Calculated properties

| crystal | symmetry | theory | remark | net spin moment [μB per atom] | experiment |
|---|---|---|---|---|---|
| tetragonal sodium tetrahydroaluminate | - | r²SCAN+rVV10 | - | 0.00 | - |
| niobium hemicarbide | #60 | r2SCAN | - | 0.00 | - |
| Na2Mg(SO4)2 | #147 | r2SCAN | - | 0.00 | - |
| FeTi3S6 | #163 | r2SCAN | - | 0.00 | FeTi3S6 (phase not stated): saturation moment per atom 0.21 μB (saturation moment, per intercalated metal atom) |
| CdAlSbS | Pca21 | r²SCAN+rVV10 | - | 0.00 | - |
| KNa2PS4 | #121 | r2SCAN | - | 0.00 | - |
| ScCu2Si2 | I4/mmm | r2SCAN | - | 0.00 | - |
| tetragonal pentamolybdenum trisilicide | - | r2SCAN | - | 0.00 | - |
| MnFeNb4O12 | #18 | r²SCAN+U | - | 0.00 | - |
| LaCo3CuC | #191 | r2SCAN | - | 0.05 | - |
| monoclinic lithium metaborate | - | r2SCAN | - | 0.00 | - |
| Sr2FeH6 | Fm-3m | r²SCANh | - | 0.00 | - |
| Ti3B3N | #63 | HSE06 | - | 0.00 | - |
| MnZnGe | #63 | r2SCAN | - | 0.00 | - |
| Ca2BiMnO6 | #14 | HSE06 | - | 0.00 | - |
| Ti3Mn2In | #123 | r2SCAN | - | 0.00 | - |
| AgMg2GaS4 | #121 | r2SCAN | - | 0.00 | - |
| SrCaSn | Pnma | r2SCAN | - | 0.00 | - |
| NaSr2 | #129 | r2SCAN | - | 0.00 | - |
| ErHf2Sn | Cmcm | r2SCAN | 4f moments left out | 0.00 | - |
| chalcopyrite MgSnP2 | - | r2SCAN | - | 0.00 | - |
| gallium sesquiselenide | #167 | r2SCAN | - | 0.00 | - |
| CsCl-type CaCd | - | r2SCAN | - | 0.00 | - |
| BaO3 | #113 | r²SCANh | - | 0.00 | - |